Task: estimate the vdW-DF result for Cl on the Br site (next to 1 Bi) in caesium bismuth bromide perovskite (1-in-18 replacement).
Answer: substitution energy -0.31 eV

Q: What does r²SCAN+rVV10 give for a (1 1 0) slab of Sr$_{3}$PbTe$_{4}$ (strontium lead telluride) in P4/mmm, No. 123 (13.1 Å slab)?
A: The electron affinity is 2.79 eV.

Q: What does rVV10 give for Sb on the Sn site in HfTaSn$_{2}$S$_{8}$ (hafnium tantalum tin sulfide) in C2/m, No. 12 (1-in-4 replacement)?
A: The substitution energy is 0.97 eV.

Q: What does HSE give for La$_{2}$Cu$_{3}$Ga$_{6}$ intermetallic in P$\bar{6}$2m, No. 189?
A: The density of states within about 0.4 eV of the Fermi level is 0.437 states/eV per atom.

Task: estimate the rev-vdW-DF2 result for Ta on the Pb site in B1 lead(II) selenide (1-in-16 replacement) (remark: doubtful: it includes the strain energy of another functional's geometry).
Answer: substitution energy 2.17 eV

Task: estimate the DFT-LDA result for a (1 1 0) slab of Ti$_{2}$MoSb (titanium molybdenum antimonide) in P4/mmm, No. 123 (12.0 Å slab) (remark: doubtful: it includes the strain energy of another functional's geometry).
Answer: surface energy 1.53 J/m²

Task: estimate the SOGGA result for the β-UCdO$_{4}$(0 1 0) surface (7.1 Å slab) (remark: doubtful: it includes the strain energy of another functional's geometry).
Answer: surface energy 0.29 J/m²

Q: What does HSE give for Hf$_{2}$Pt$_{2}$GaBi intermetallic in I$\bar{4}$2d, No. 122?
A: The hole mass (harmonic mean over directions) is 0.376 m_e.

Q: What does HSE give for a (0 0 1) slab of WCo$_{8}$ intermetallic in I4/mmm, No. 139 (5.2 Å slab)?
A: The magnetic moment is 1.36 μB per atom.

Q: What does r²SCAN give for BeCd$_{3}$HgS$_{5}$ (beryllium cadmium mercury sulfide) in P1, No. 1?
A: The volume is 22.8 Å³ per atom.

Task: estimate the rVV10 result for CsCl-type PdIn.
Answer: density of states within about 0.4 eV of the Fermi level 0.383 states/eV per atom

Task: estimate the r²SCAN result for Ge$_{5}$Si in P2$_{1}$, No. 4.
Answer: electron effective mass 0.14 electron masses